Computed values

compound & space group & case & method & result \\
\hline
α-Al$_{2}$O$_{3}$ & R$\bar{3}$c & hafnium substitutional on aluminum (HfAl), q = +1 & hybrid DFT (HSE06) & d(Hf–O) for the 3 closest O atoms 1.96 Å; Hf–O stretching force constant for the 3 nearest O neighbors 16.3 eV/Å²; hafnium–oxygen separation for the 4th to 6th closest neighbouring oxygen atoms 2.10 Å; Hf–O stretching force constant for the 4th to 6th nearest O atoms 6.0 eV/Å² \\
baddeleyite-type HfO$_{2}$ & - & - & DFT-PBEsol & d$_{NN}$(Hf–O) 2.03 Å; bond-stretching force constant k between Hf and its nearest O neighbor 7.2 eV/Å²; separation of hafnium from its 2nd nearest neighbouring oxygen atom 2.04 Å; Hf–O stretching force constant for the 2nd nearest O atom 6.7 eV/Å²; distance from Hf to each of its 3rd to 4th closest O neighbors 2.13 Å; Hf–O stretching force constant for the 3rd to 4th nearest O atoms 4.1 eV/Å² \\